compound  space group  system  functional  lowest zone-centre optic mode frequency (negative when imaginary) [cm-1]
tetragonal TaMoIr2  #119  -  r2SCAN  105.5
V4Au  I4/m  on the lattice of Ta4Au  r2SCAN  70.49
cubic YNbO4  #216  -  SevenNet-0+D3(BJ) (machine-learned potential)  -63.13
rhombohedral Si5C2Ge3  #160  P = 2 GPa  r2SCAN  68.90